Computed values

Formula & System & Theory & Remark & ¹¹⁵In isotropic hyperfine coupling constant [MHz] & Principal value of A(¹¹⁵In) with the smallest magnitude [MHz] & ¹¹⁵In hyperfine interaction along the principal axis of second-strongest coupling [MHz] & ¹¹⁵In HFCC (largest-magnitude principal component) [MHz] \\
\hline
amorphous InGaZnO4 & In atom (neighbours O at 2.05, 2.07, 2.13, 2.15 and 2.20 Å; nearest metal Zn at 3.03 Å; 4.75 Å from the defect) at an O vacancy (charge +1; the missing O was bonded to 2 In and 2 Zn; nearest metals In at 2.1 Å, Zn at 2.4 Å, In at 2.4 Å, Zn at 2.8 Å and Zn at 3.8 Å) & LAK on r²SCAN geometries & not checked against measurements; a learned potential made the glass; it may ionize in a larger cell; the isotropic part lacks core polarization; this form is never the stable one in HSE06 & 178 & 176 & 177 & 181 \\
amorphous In-Ga-Zn oxide (In:Ga:Zn = 4:1:1) & In atom (neighbours O at 2.10, 2.12 and 2.17 Å; nearest metal Zn at 2.98 Å; 1.53 Å from the defect) with the most spin in its sphere at an O vacancy (charge +1; the missing O was bonded to 2 In and 1 Ga; nearest metals In at 1.5 Å, Ga at 2.6 Å, In at 2.7 Å, Zn at 3.2 Å and In at 4.7 Å) & r²SCAN & not checked against measurements; a learned potential made the glass; this method's Ga and In couplings were 30 to 70% too small in two measured radicals; the isotropic part lacks core polarization; this form is never the stable one in HSE06 & 6206 & 6100 & 6102 & 6418 \\
non-crystalline In-Zn oxide of metal composition In:Zn = 1:1 & In atom (neighbours O at 2.04, 2.16, 2.31 and 2.41 Å; nearest metal Zn at 3.22 Å; 1.83 Å from the defect) with the most spin in its sphere at an O vacancy (charge +1; the missing O was bonded to 1 In and 3 Zn; nearest metals In at 1.8 Å, Zn at 1.9 Å, Zn at 2.2 Å, Zn at 2.6 Å and Zn at 3.3 Å) & LAK on r²SCAN geometries & not checked against measurements; a learned potential made the glass; it may ionize in a larger cell; the isotropic part lacks core polarization; this form is never the stable one in HSE06 & 3704 & 3621 & 3627 & 3864 \\